An ordered monolayer of the phosphonic acid C6H7O3P (R-PO(OH)2 → RPO3* + H2, R = phenyl) on bare Ru(0001) (4.54 molecules per nm², 2 per cell) was studied in r2SCAN+rVV10 on rev-vdW-DF2 geometries (remark: not checked against measurements), where its reaction energy per molecule relative to the uncoated surface and gas-phase molecules (negative = favorable) equals -2.52 eV and its bare-substrate work function equals 5.16 eV.

Within BEEF-vdW on rev-vdW-DF2 geometries, an ordered monolayer of the alcohol C8H18O (R-OH → RO* + H*, R = octyl, H* on a surface anion) on bare (101)-oriented anatase TiO₂ substrate (5.17 molecules per square nanometre, with 2 in the computational cell) (remark: not checked against measurements; protons moved, so the layer isn't quite the equation's product) is found to have a reaction energy per molecule relative to the uncoated surface and gas-phase molecules (negative = favorable) of -1.10 eV.

Within BEEF-vdW on rev-vdW-DF2 geometries, an ordered monolayer of the thiol C6H6S (R-SH → RS* + H*, R = phenyl, H* on a surface anion) on bare monoclinic HfO2(001) (3.79 molecules per nm², 2 per cell) (remark: not checked against measurements) is found to have a reaction energy per molecule relative to the uncoated surface and gas-phase molecules (negative = favorable) of -1.02 eV.

An ordered monolayer of the thiol C12H23F3S (R-SH → RS* + H*, R = 12,12,12-trifluorododecyl, H* on a surface anion) on α-Al₂O₃ (surface orientation (0001), no adsorbates) (3.41 molecules per square nanometre, with 2 in the computational cell) was studied in rev-vdW-DF2 (remark: not checked against measurements), where its reaction energy per molecule relative to the uncoated surface and gas-phase molecules (negative = favorable) equals -2.37 eV and its ΔE_rxn per unit area (vs uncoated surface + gas, negative if exothermic) equals -8.1 eV/nm².

An ordered monolayer of the alkyne C12H5F17 (R-C≡CH → RCC* + ½ H2, R = 1H,1H,2H,2H-perfluorodecyl) on bare Cu(111) surface (3.64 molecules per square nanometre, with 2 in the computational cell) was studied in r2SCAN+rVV10 on rev-vdW-DF2 geometries (remark: not checked against measurements), where its reaction energy per molecule relative to the uncoated surface and gas-phase molecules (negative = favorable) equals -1.83 eV and its bare-substrate work function equals 4.93 eV.

Within rev-vdW-DF2, an ordered monolayer of the phosphonic acid C8H19O3P (R-PO(OH)2 → RPO3* + H2, R = octyl) on bare Mo(110) surface (4.09 molecules per square nanometre, with 2 in the computational cell) (remark: not checked against measurements) is found to have a reaction energy per molecule relative to the uncoated surface and gas-phase molecules (negative = favorable) of -3.84 eV, a ΔE_rxn per unit area (vs uncoated surface + gas, negative if exothermic) of -15.7 eV/nm² and a bare-substrate work function of 4.84 eV.

An ordered monolayer of the sulfonic acid C10H5F17O3S (R-SO3H → RSO3* + ½ H2, R = 1H,1H,2H,2H-perfluorodecyl) on bare W(110) surface (3.54 molecules per square nanometre, with 1 in the computational cell) was studied in r2SCAN+rVV10 on rev-vdW-DF2 geometries (remark: not checked against measurements), where its reaction energy per molecule relative to the uncoated surface and gas-phase molecules (negative = favorable) equals -3.47 eV and its bare-substrate work function equals 5.02 eV.